Computed values

formula  symmetry  system  method  remark  vertical photoionization energy (electron release from charge -4) [eV]
monoclinic hafnia  #14  substitutional Pd on the Hf site, μ_tot(q = -3) = 1 μB, μ_tot(q = -4) = 0 μB  DD-r2SCAN  it has rearranged away from the named sites; a lower electronic state was found; such values missed their lab check  3.20